[LDA] BiSbAsPO8 (Pm) (remark: doubtful: it includes the strain energy of another functional's geometry): ΔH_mix relative to BiSbAs2O8 (Pm) and BiSbP2O8 (Pm) = 9.244 meV atom⁻¹